amorphous SiO2 bearing 4.1 OH groups per square nanometer, Si atom (in C3H9OSi; bonded to O and 2 C, and to O of the surface) of the adsorbed product of the step O-H* + SiMe3(OMe) → O-SiMe2(OMe)* + CH4, θ = 0.69 nm⁻²
functional: r²SCAN on r²SCAN+rVV10 geometries
remark: one small patch, and a learned potential made the glass; the surface is metastable, as it has a lower form; the product may have lower forms
Si Bader charge (ground state): 3.00 e
Bader atomic charge q(Si) in the core-hole final state, hole charge counted: 2.60 e
number of electrons gained by the adsorbate on core-hole formation from Bader analysis, which overestimates the charge transfer: 0.21

Si(100)-(2×1):Cl with Cl–Si–Si–Cl dimers, Si atom (in H2ISi; bonded to 2 H and I, and to Cl of the surface) of reacted SiH2I2 (split into ClH2ISi (with Cl from the slab, with no bond to the surface) and I (on Si)), θ = 0.85 nm⁻²
functional: r²SCAN on r²SCAN+rVV10 geometries
remark: other products may be lower
Si Bader charge (ground state): 2.56 e
Bader atomic charge q(Si) in the core-hole final state, hole charge counted: 1.52 e
number of electrons gained by the adsorbate on core-hole formation from Bader analysis, which overestimates the charge transfer: 0.48

bare β-Si3N4(0001), surface Si atom (bonded to 3 N, and to O of the adsorbate; 0.2 Å below the adsorbate-free surface's top heavy atom) beside reacted acetic acid (split into C2H3O (on N and Si) and OH (on Si)), coverage 0.67 per nm²
functional: r²SCAN on r²SCAN+rVV10 geometries
remark: the surface is metastable, as it has a lower form; other products may be lower
Si Bader charge (ground state): 3.10 e
Bader atomic charge q(Si) in the core-hole final state, hole charge counted: 3.10 e